- the reaction CH2* → CH* + H* on Al/Ru-terminated RuAl(110): rev-vdW-DF2 C-H bond length in the transition state (breaking bond) 1.40 Å, magnitude of the imaginary frequency at the transition state in the rigid-slab approximation 613 cm-1, q_ads(TS), net Bader charge -0.68 e, zero-point energy correction to the forward activation energy -0.11 eV
- indium gallium oxide (amorphous, 1 In per 2 Ga), O atom (bonded to 1 In and 3 Ga; 3.52 Å from the defect) at an O vacancy (charge 0; the missing O was bonded to 2 Ga; nearest metals Ga at 1.6 Å, Ga at 1.7 Å, Ga at 2.6 Å, In at 3.3 Å and In at 3.5 Å): LAK on r²SCAN geometries (remark: such values missed their lab check; a learned potential made the glass) ¹⁷O quadrupole coupling C_Q (eQV_zz/h) 2.61 MHz
- bilayer of GaSe-type GaInS2 (S-In-Ga-S from the bottom) on ZrS2 in AbC BccB stacking, stacking sequence read from the bottom up, capital letters denote anions, lattice-matched by strain: DFT (LDA) (remark: not checked against measurements) valence-band maximum (VBM) vs. vacuum above the slab -6.129 eV, conduction-band minimum (CBM) measured from the upper-surface vacuum level -5.121 eV
- otherwise H-covered Ge(110), reaction AsH2* + H* → AsH* + H2(g) (elimination from an adsorbed fragment; the group's H leaves with the other site's H) at two bonded surface atoms (Ge-AsH2 and Ge-H), 1.36 nm² cell: r²SCAN+rVV10 (remark: not checked against measurements; the path's product lies well above the lowest) E_rxn to fully separated products 1.68 eV, energy of reaction to the adsorbed products (desorption not included) 1.64 eV, desorption energy of the volatile product 0.04 eV
- δ-ZnCl₂ cut to expose its (100) plane, reaction Zn* + 2 Cl* + 2 HI(g) → Zn vacancy + ZnI2(g) + 2 HCl(g) at a top Zn atom (originally bonded to 4 Cl), surface area of 1.82 nm² per cell: r²SCAN+rVV10 (remark: this method missed its lab check on which materials etch) overall reaction energy per removed atom 2.06 eV
- amorphous-phase LaAlO₃, reaction Al-O + H2 → Al-H + H-O of one molecule with one Al-O bond, scission of one typical 1.78 Å bond, first shell of attacked Al: 4 O, of departing O: 2 Al + 1 La, O-centered angles involving this bond 114° and 122°: transition-state theory on r²SCAN+rVV10 (remark: not checked against measurements; a learned potential made the glass; other bonds change too; may be several orders of magnitude too high; the search is unsure in glasses with a metal; no tunnelling or back reaction) lg r at 25 °C (reaction frequency r per bond in s⁻¹, gas uptake equilibrated at 1 bar) -31.2
- short-circuited Ru(0001)/ZrO₂(111)/Ru(0001) capacitor with a polar Pca2_1 film, 6 cation planes thick, hcp Ru strained to fit the film, abrupt single-domain model, polarization counted from cubic fluorite, with 1 O removed for each outermost cation at its top interface, polarized away from the top interface, at the interface that the polarization points away from: r²SCAN+rVV10 (remark: not checked against measurements) areal number density of film O to electrode Ru contacts 2.2 per nm², closest O(film)···Ru(electrode) contact 2.21 Å, mean interfacial bond length between film O and electrode Ru 2.21 Å, areal number density of film Zr to electrode Ru contacts 37.2 per nm², closest Zr(film)···Ru(electrode) contact 2.56 Å, mean interfacial bond length between film Zr and electrode Ru 3.14 Å
- amorphous InGaZnO₄ generated with a cooling rate of 3 K/ps, O atom (bonded to 2 Ga and 2 Zn; 3.76 Å from the defect) at interstitial H (charge +1; as a hydroxyl; nearest metals Ga at 2.2 Å, Zn at 2.4 Å, Zn at 2.4 Å, Zn at 2.5 Å and In at 2.7 Å): HSE06 on r²SCAN geometries (remark: such values missed their lab check; a learned potential made the glass) ¹⁷O quadrupole coupling C_Q (eQV_zz/h) 4.07 MHz
- 4H-CSi in P6₃mc, (P_Si + Be_Si) complex, 4H polytype, charge 0, spin 1/2, on the hexagonal site of Si and the quasi-cubic site of Si, about C1 symmetry, nucleus: Si with 4 C at 1.86 to 1.90 Å, 1.86 Å from the atom with the most spin, the 2nd highest in isotropic coupling's size of 3 such: DD-PBE0 on HSE06 geometries (remark: the isotropic part lacks core polarization) ²⁹Si isotropic hyperfine coupling constant 23.0 MHz, ²⁹Si anisotropic hyperfine parameter b (with A∥ = a + 2b) 0.72 MHz
- monoclinic HfO₂ in P2₁/c, (W_Hf + Ba_Hf) complex, charge -2, spin 1, about C1 symmetry, nucleus: Hf with 7 O at 2.05 to 2.25 Å, 3.46 Å from the atom with the most spin: PBEsol on HSE06 geometries (remark: hardly checked against measurements for such a metal; the isotropic part lacks core polarization) Hf-177 isotropic HFCC 5.26 MHz, ¹⁷⁷Hf anisotropic hyperfine parameter b (A∥ = a + 2b) 0.19 MHz
- gallium zinc oxide (amorphous, 2 Ga per 1 Zn), O atom (bonded to 2 Ga and 1 Zn; 3.94 Å from the defect) at interstitial H (charge -1; as a hydroxyl; nearest metals Zn at 2.3 Å, Ga at 2.4 Å, Ga at 2.5 Å, Zn at 2.6 Å and Ga at 3.3 Å): DFT-r2SCAN (remark: such values missed their lab check; a learned potential made the glass; it may ionize in a larger cell; metals trap two of the electrons) ¹⁷O quadrupole coupling C_Q (eQV_zz/h) 6.47 MHz, quadrupolar asymmetry 0.33
- α-cristobalite SiO₂(101) surface with 4.9 single silanol groups per nm², surface O atom (bonded to Si, and to Sb of the adsorbate; 0.3 Å below the adsorbate-free surface's top heavy atom) beside the adsorbed product of the step O-Sb(OEt)2* + H2S → O-Sb(OEt)(SH)* + EtOH (earlier: Sb(OEt)3 binds at O-H and loses OEt as EtOH), surface coverage 0.61 nm⁻²: r²SCAN ΔSCF on r²SCAN+rVV10 geometries (remark: its lab check passed, but had no case like this; the product may have lower forms; less sure, as electrons probably drifted into a level that the hole pulls down) O 1s binding energy (referenced to the vacuum level of the adsorbate-free surface, calibrated to one measured line) 537.09 eV, O 1s core-level shift with respect to the substrate line -0.89 eV, relaxation contribution to the O 1s chemical shift with respect to the substrate peak -0.69 eV
- WSi2 in I4/mmm, Sc on Si's site: DFT-r2SCAN (remark: not checked against measurements; may not be converged with the cell's size) solution energy of Sc relative to bulk Sc and bulk Si 1.23 eV
- polar Pca2_1 ZrO₂(001) slab between the N faces of two ZrN(111) electrodes shorted together, 8 cation planes thick, rock-salt ZrN strained to fit the film, single domain, polarization counted from cubic fluorite, at the interface that the polarization points away from: r²SCAN+rVV10 (remark: not checked against measurements; the electrode is strained by up to 6.2%; an electrode reconstructed; an interface reacted; the film reconstructed here) distance between the film's outermost cation plane and the first electrode plane 3.49 Å, first-layer buckling of the electrode 3.01 Å, electrode Bader charge (half nearest the interface) 2.23 e/nm², average atoms-in-molecules (AIM) charge q(O) of the film's outermost oxygen -1.33 e, max. height of film O above the film's terminating cation layer 3.71 Å
- amorphous multicomponent oxide with In, Ga and Zn cations in a mole ratio of 3:2:1, H atom (neighbours In at 1.91 Å (which has 5 O), In at 2.01 Å (5 O), In at 2.43 Å (6 O); nearest O at 2.50 and 2.55 Å; H at 2.17 Å) at an O vacancy holding two H (charge 0; as two H on metals; the missing O was bonded to 2 In and 1 Ga; nearest metals Ga at 2.0 Å, In at 2.0 Å, In at 2.2 Å, Ga at 3.2 Å and Ga at 3.4 Å): LAK on r²SCAN geometries (remark: such values missed their lab check, which had only other elements; a learned potential made the glass) ²H NMR quadrupolar coupling parameter C_Q 0.049 MHz, quadrupolar asymmetry 0.28
- gas-phase ion-pair formation e⁻ + AsMe2(NHtBu) → AsMe(NHtBu)⁺ + CH3⁻ + e⁻: r²SCAN-D4//ωB97X-D3(BJ) (remark: not checked against measurements) thermochemical onset at 0 K 8.82 eV
- [Y(C₆H₄O₇)(H₂O)₅]⁻(aq), dodecahedral, singlet, ligand bound by 1 alcohol O and 2 carboxyl O; ligand, in any protonation state: citrate: B3LYP-D4/C-PCM with no outer waters harmonic frequency of the highest-energy normal mode 3839 cm-1
- amorphous In-Ga-Zn oxide (In:Ga:Zn = 1:1:2), H atom (neighbours Zn at 1.62 Å (which has 3 O), Zn at 1.66 Å (3 O), In at 2.37 Å (4 O); nearest O at 2.86 and 2.90 Å) at an O vacancy holding one H (charge -1; as H on metal; the missing O was bonded to 1 In, 1 Ga and 2 Zn; nearest metals In at 2.0 Å, Zn at 2.0 Å, Zn at 2.1 Å, Ga at 2.2 Å and Zn at 3.4 Å): LAK on r²SCAN geometries (remark: such values missed their lab check, which had only other elements; a learned potential made the glass; metals trap two of the electrons, and in HSE06 such forms are almost never as stable as charge +1; the sign means little, as η is near 1) ²H NMR quadrupolar coupling parameter C_Q 0.056 MHz, quadrupolar asymmetry 0.97
- nickel interstitial in amorphous Y₂Si₂O₇, q = 0, cell-to-cell mean: r²SCAN+rVV10 on r²SCAN geometries (remark: not checked against measurements; a learned potential made the glass; may be too low, as a lower state was found) Em (10 Å, from lowest-energy site) 1.76 eV
- polar orthorhombic Hf₀.₅Zr₀.₅O₂ whose cation sites are 6.25% La and 3.12% Ce, with 1.56% of the O sites vacant to compensate, mechanically free, single SQS configuration Zr₁₅Hf₁₄La₂CeO₆₃, uniform polarization flip, spacer layers turn polar and polar layers turn into spacers: DFT (LDA) (remark: not checked against measurements) energy barrier for polarization reversal 38.1 meV per formula unit, total energy change on polarization reversal with the dopant configuration frozen 19.0 meV per formula unit, spontaneous polarisation along c, taken as half the switched charge 46.6 μC/cm2
- zincblende GaP in F4̄3m, Rh_Ga, total magnetic moment 3 μB for q = -1 and 2 μB for q = -2: r²SCAN + one-dimensional multiphonon theory with HSE06 coupling (remark: from an extrapolated curve; such values missed their lab check badly, and real capture can be far faster) direct multiphonon electron capture cross-section at 300 K, charge state -1 5.2e-17 cm²
- monoclinic Ga₂O₃, (Li_Ga + C_O) complex, charge +1, spin 1/2, on the Ga site with 6 O at a mean 2.00 Å and the O site with 4 Ga at a mean 2.01 Å, about Cs symmetry, nucleus: Li with 3 O at 1.78 to 1.92 Å and 1 C at 2.11 Å, part of the defect, 2.11 Å from the atom with the most spin: DFT-HSE06 (remark: this charge is never the stable one) A(⁷Li) principal value (smallest in magnitude) 16.8 MHz, intermediate-magnitude principal component of the ⁷Li HFC tensor 16.9 MHz, ⁷Li principal hyperfine coupling constant of largest magnitude 29.6 MHz
- clean Rh(111) surface, surface Rh atom (bonded to 9 Rh, and to N of the adsorbate; 0.1 Å above the adsorbate-free surface's top heavy atom; one of 2 alike) beside the adsorbed product of the step SiMe3* → SiMe2* + Me* (earlier: SiMe3(NMe2) dissociates at its bond to NMe2), surface coverage 1.01 nm⁻²: PBEsol ΔSCF on r²SCAN+rVV10 geometries (remark: its lab check passed, but had no case like this; the product may have lower forms) EB(Rh 3d5/2) (EF = 0, calibrated to one experimental line) 307.11 eV, Rh 3d5/2 core-level shift with respect to the substrate line -0.11 eV
- short-circuited Ir(111)/Hf₀.₅Zr₀.₅O₂(111)/Ir(111) capacitor with the film in the ferroelectric Pca2_1 phase, 6 cation planes thick, ordered alloy, fcc Ir strained to fit the film, abrupt single-domain model, polarization counted from cubic fluorite, polarized from bottom to top, with one O vacancy just under cation plane 2 from the bottom (by its place in the cubic fluorite), on a site that is threefold in the bulk, one per 45 Å², neutral cell: r²SCAN+rVV10 (remark: not checked against measurements; the defect may be spread over several sites) shortest vacancy–Zr distance after geometry optimization 2.35 Å, shortest vacancy–O distance after geometry optimization 1.66 Å, shortest vacancy–Hf distance after geometry optimization 2.20 Å
- reaction Ni(iPr-amd)* → Ni(CH3CH(CH3)NC(CH3)NC(CH3)CH3)* + H* on Al-terminated NiAl(100), iPr-amd: N,N'-diisopropylacetamidinate: optB88-vdW//rev-vdW-DF2 (remark: the same calculation in rev-vdW-DF2 missed its lab check; the barrier may be too low, as DFT didn't follow the whole path) forward barrier Ea,fwd, referenced to the adsorbed reactant 0.74 eV
- amorphous multicomponent oxide with In, Ga and Zn cations in a mole ratio of 1:3:2, Ga atom (neighbours O at 1.80, 1.85, 1.85 and 1.91 Å; nearest metal Zn at 2.85 Å; 2.08 Å from the defect) at an O vacancy (charge +2; the missing O was bonded to 3 Ga and 1 Zn; nearest metals Ga at 2.1 Å, Ga at 2.3 Å, Ga at 2.3 Å, Zn at 2.4 Å and Ga at 3.0 Å): r²SCAN ΔSCF (remark: not checked against measurements; a learned potential made the glass; without the cell's charged background, about 0.2 eV higher per unit of positive charge) Ga 2p BE shift vs. mean Ga BE of the defect-free film 0.68 eV
- amorphous multicomponent oxide with In, Ga and Zn cations in a mole ratio of 2:2:1, O atom (of a hydroxyl; neighbours Ga at 1.88 Å (which has 4 O), Ga at 1.96 Å (4 O); H at 0.991 Å; 0.99 Å from the defect) at interstitial H (charge +1; as a hydroxyl; nearest metals Ga at 2.4 Å, Ga at 2.4 Å, In at 2.9 Å, In at 3.1 Å and Ga at 3.1 Å), 1 eV broadening, energies calibrated against the measured ZnO peak: LAK with a full core hole on r²SCAN geometries (remark: such values missed their lab check; a learned potential made the glass) O K-edge absorption onset at a cross section of 0.25 Mb 534.25 eV, center of mass of the O K-edge XAS spectrum between 528 and 548 eV 539.74 eV, position of the 1st of 2 absorption peaks at the O K edge 537.7 eV, energy of the 2nd of 2 peaks in the O K-edge XANES 539.8 eV
- rutile O₂Sn, Ir_Sn, charge +1, spin 1, about D2h symmetry, nucleus: O with 1 Ir at 1.97 Å and 2 Sn at 2.09 to 2.12 Å, 1.97 Å from the atom with the most spin, mean of 4 alike: PBEsol on HSE06 geometries a_iso(¹⁷O) -2.53 MHz, axial component of the ¹⁷O hyperfine tensor, (A∥ − A_iso)/2 -9.78 MHz, ¹⁷O quadrupole coupling constant 5.46 MHz, Voronoi spin population of the atom 0.125 electrons
- gaseous VO, name: vanadium monoxide: binary-encounter-Bethe (BEB) theory on G0W0 levels//ωB97X-D3(BJ) (remark: not checked against measurements) total electron ionization cross section at 50 eV 5.92 Å², total electron ionization cross section at 70 eV 6.24 Å², total electron ionization cross section at 100 eV 6.18 Å², total electron ionization cross section at 200 eV 5.18 Å², total electron ionization cross section at 500 eV 3.23 Å², total electron ionization cross section at 1000 eV 2.01 Å²
- α-Al2O3 in R-3c, C on O's site next to Ge on Al's site, charge +1, spin 1, about C1 symmetry, nucleus: Al with 5 O at 1.79 to 1.99 Å and 1 C at 2.19 Å, 2.19 Å from the atom with the most spin: r²SCAN on HSE06 geometries (remark: the isotropic part lacks core polarization) isotropic hyperfine parameter a for ²⁷Al 18.5 MHz, axial part b of the aluminum-27 hyperfine interaction (A∥ = A_iso + 2b) 5.49 MHz
- Ru(C2H5)Cp(CO)2* → Ru(C2H4)Cp(CO)2* + H* on Ru(0001) with 7.5 co-adsorbed NH per nm², in-plane cell area 1.59 nm²: RPBE//rev-vdW-DF2 (remark: the layer has a lower arrangement that the search missed; the reactant is unbound in this method, so this means little) forward barrier Ea,fwd, referenced to the adsorbed reactant 1.49 eV
- non-crystalline ZrO₂ layer over a non-crystalline SiO₂ underlayer, Si atom (bonded to 3 O at 1.63 to 1.68 Å and 1 Si at 2.58 Å; 1.4 Å from the defect's centre; 2.0 Å into the amorphous SiO2 from the interface) at an O vacancy (charge 0; 3.1 Å into the amorphous SiO2 from the interface) in a stack: HSE06 ΔSCF (remark: atoms' shifts narrowly missed their lab check; one small model of the interface; the frozen core made Si's shifts 12% too large in test molecules) Si 2p binding energy shift relative to the average inside the defect-free amorphous SiO₂ -0.43 eV